r²SCAN+rVV10 gives Cd substituting for Mg in MgHfB4 (Pmmm) (1 in 4) a DOS within ~0.4 eV of E_F of 0.188 states/eV per atom.
GGA-PBEsol gives a (010) slab of TiSi (No. 65) (8.2 Å film) a surface energy of 1.39 J m-2.
HSE06 predicts that a (101̄0) slab of B4 MgO (8.6 Å film) has an E_vac − E_VBM of 6.56 eV. Measurements on MgO (Fm-3m) find an ionisation energy of 6.7 eV (MIES).
r²SCAN gives HfVN₂ (No. 187) a mean atomic volume of 10.1 Å³/atom.